DFT results

## Al<sub>2</sub>ZnW (space group I-4m2), (100) facet, 7.4 Å thin film
r2SCAN+D3(BJ) results
surface energy per unit area: 2.76 J/m²

## MnFe3PtPd (space group Pmm2), (110) surface, 4.3 Å film
DFT (r2SCAN) results
surface energy per unit area: 1.77 J/m²

## Nb<sub>3</sub>Ge<sub>2</sub> (space group P4/mbm), (100) facet, 3.4 Å thin film
DFT (r2SCAN) results
surface energy per unit area: 2.38 J/m²

## Nb<sub>2</sub>TaGe<sub>2</sub> (space group P4/mbm), (100) facet, 10.2 Å thin film
DFT (r2SCAN) results
surface energy per unit area: 2.19 J/m²

## ZrS (space group P4/nmm), (100) facet, 8.9 Å thin film
DFT-LDA results
remark: doubtful: it includes the strain energy of another functional's geometry
surface energy per unit area: 1.66 J/m²

## AlGa<sub>3</sub>Zr<sub>3</sub> (space group C2/m), (001) facet, 12.6 Å thin film
DFT (PBEsol) results
surface energy per unit area: 2.01 J/m²

## GaHf<sub>3</sub>N (space group Cmcm), (110) facet, 9.5 Å thin film
DFT (PBEsol) results
surface energy per unit area: 2.45 J/m²

## PtAu3 (space group R-3m), (11-20) surface, 7.1 Å film
DFT (PBEsol) results
surface energy per unit area: 1.51 J/m²

## Ni2CuAl4 (space group R-3m), (11-20) surface, 6.1 Å film
optB88-vdW results
remark: doubtful: it includes the strain energy of another functional's geometry
surface energy per unit area: 1.59 J/m²

## Cu<sub>2</sub>Hf (space group P6/mmm), (10-11) facet, 20.1 Å thin film
DFT (PBEsol) results
surface energy per unit area: 1.89 J/m²

## Rh<sub>3</sub>Ir<sub>7</sub> (space group C2/m), (010) facet, 7.6 Å thin film
OFR2 results
remark: doubtful: it includes the strain energy of another functional's geometry
surface energy per unit area: 3.11 J/m²

## Sc<sub>2</sub>SiS (space group R-3m), (11-20) facet, 9.2 Å thin film
DFT-LDA results
remark: doubtful: it includes the strain energy of another functional's geometry
surface energy per unit area: 1.63 J/m²

## Pd<sub>3</sub>Zr (space group I4/mmm), (100) facet, 5.9 Å thin film
SOGGA results
surface energy per unit area: 2.31 J/m²

## NiErC<sub>2</sub> (space group Amm2), (010) facet, 4.5 Å thin film
DFT (PBEsol) results
surface energy per unit area: 2.26 J/m²

## InZnZr<sub>2</sub> (space group P4/mmm), (110) facet, 6.4 Å thin film
PET-MAD-S 1.6 (machine-learned potential) results
surface energy per unit area: 1.64 J/m²

## Bi<sub>2</sub>Ba<sub>4</sub>S (space group C2/m), (010) facet, 9.6 Å thin film
hybrid DFT (HSE06) results
surface energy per unit area: 0.55 J/m²

## Zr<sub>4</sub>CN (space group I4<sub>1</sub>md), (110) facet, 8.1 Å thin film
PET-OMat-S (machine-learned potential) results
surface energy per unit area: 1.92 J/m²

## Ba<sub>2</sub>N (space group R-3m), (10-11) facet, 13.4 Å thin film
PET-MAD-S 1.6 (machine-learned potential) results
surface energy per unit area: 0.31 J/m²

## PuSb (space group Fm-3m), (001) surface, 6.2 Å film
PBEsol+SOC results
surface energy per unit area: 0.75 J/m²

## Sn<sub>2</sub>Ir<sub>3</sub>Ti<sub>2</sub> (space group R3m), (11-20) facet, 8.8 Å thin film
optB88-vdW results
remark: doubtful: it includes the strain energy of another functional's geometry
surface energy per unit area: 1.37 J/m²

## V<sub>7</sub>Ti<sub>5</sub> (space group P-3m1), (10-10) facet, 4.3 Å thin film
hybrid DFT (HSE06) results
remark: doubtful: it includes the strain energy of another functional's geometry
surface energy per unit area: 2.09 J/m²

## LaPdZn2Si (space group Imm2), (010) surface, 8.6 Å film
HISS results
remark: doubtful: it includes the strain energy of another functional's geometry
surface energy per unit area: 1.15 J/m²

## Zn<sub>2</sub>HgSe<sub>2</sub>Te (space group P3m1), (11-20) facet, 8.4 Å thin film
DFT (r2SCAN) results
surface energy per unit area: 0.24 J/m²

## tetragonal ReFeSr<sub>2</sub>O<sub>6</sub>, (100) facet, 8.3 Å thin film
DFT (PBEsol) results
remark: doubtful
surface energy per unit area: 1.16 J/m²